DFT results

InGaO3 (Cm), +2% uniaxial strain along [010] by GGA-PBE → first-shell O bond distance (max.) 2.249 Å, mean ε<sub>trans</sub> -0.550 %
monoclinic HfO<sub>8</sub>Ti<sub>2</sub>Zr (#3), +1.5% uniaxial strain along [010] by r²SCAN → electron effective mass 2.11 m_0
BaAl2TiO6 (R32) by GGA-PBEsol → hole effective mass (harmonic mean over directions) 0.966 m_0
monoclinic MoW<sub>2</sub>Zr (#10), at 20 GPa by MACE-MPA-0 (machine-learned potential) → cell volume per atom 16 Å³/atom
orthorhombic Ga<sub>2</sub>GeMgN<sub>4</sub> (#25), +2% biaxial strain in the (001) plane by GGA-PBE → calculated energy band gap 1.0 eV
tetragonal CdTe<sub>2</sub>Zn (#115), -2% biaxial strain in the (001) plane by HSE06@PBE → calculated energy band gap 1.5 eV
MoWO5 (I4mm) by PW91 → D(E) averaged from about 0.2 eV below to about 0.2 eV above E<sub>F</sub> 0.406 states/eV per atom
Ni4AuCuSn2 (Amm2), +1% uniaxial strain along [100], other dimensions held by SevenNet-l3i5 (machine-learned potential) → strain-induced change in total energy 0.840 meV/atom, tension-positive uniaxial stress 1.856 GPa